formula & symmetry & case & theory & remark & result \\
\hline
BiGaTeO$_{6}$ (11$\bar{2}$0) & P312 & t$_{film}$ = 7.8 Å & TM & - & conduction band minimum below the vacuum level 4.66 eV \\
FePtMn$_{2}$Ni$_{4}$ & Amm2 & - & DFT (PBEsol) & - & average distance from Mn to its 12 nearest neighbors 2.558 Å \\
Ni$_{5}$Si$_{2}$ (110) & Cccm & t$_{film}$ = 10.0 Å & DFT-LDA & doubtful: it includes the strain energy of another functional's geometry & γ$_{surf}$ 2.27 J m⁻² \\
KAg$_{2}$ & P6$_{3}$/mmc & La atom occupying a K lattice site, 1-in-12 replacement & r2SCAN meta-GGA & doubtful & substitution energy E$_{sub}$ -0.54 eV \\
NiC$_{2}$N$_{2}$SeS & Cm & - & HSEsol & doubtful: it includes the strain energy of another functional's geometry & mixing energy relative to NiC$_{2}$N$_{2}$S$_{2}$ and NiC$_{2}$N$_{2}$Se$_{2}$ in the C2/m structure 3.003 meV atom⁻¹ \\
BaPt2In & R-3m & - & DFT (PBEsol) & - & min. optical phonon freq. at Γ (imag. as negative) 57.03 cm^-1 \\
Na2MgSnSe4 & I-4 & - & DFT-LDA & - & computed energy gap 1.54 eV \\
ordered Ga$_{0.75}$Al$_{0.25}$P$_{0.75}$Sb$_{0.25}$ & Pmm2 & neutral Ga-on-Sb antisite defect, 32 atoms per supercell & HSE06 hybrid DFT & doubtful & net magnetic moment of the simulation cell (spin only) 0.000 μ_B \\
ordered Cd$_{0.75}$Zn$_{0.25}$S$_{0.75}$Se$_{0.25}$ & Amm2 & In atom occupying a Cd lattice site (next to 2 S and 2 Se), 1-in-12 replacement & DFT-LDA & doubtful: it includes the strain energy of another functional's geometry & substitution energy E$_{sub}$ 0.71 eV \\
ZrIrCoZn (110) & F$\bar{4}$3m & t$_{film}$ = 4.3 Å & DFT (PBEsol) & - & γ$_{surf}$ 1.92 J m⁻² \\
Sr$_{2}$Pd$_{3}$Ge & R$\bar{3}$m & neutral missing Ge atom, 24 atoms per supercell & r2SCAN meta-GGA & - & mean radial displacement of the defect's first coordination shell (positive outward) 0.068 Å; largest displacement of a host atom 0.122 Å \\
ordered Cd$_{0.4}$Hg$_{0.6}$Se$_{0.6}$Te$_{0.4}$ & Cm & Br atom occupying a Se lattice site (site 3 of 3), 1-in-9 replacement & HSE06 hybrid DFT & - & computed HOMO-LUMO energy gap ΔE$_{HL}$ 0.000 eV \\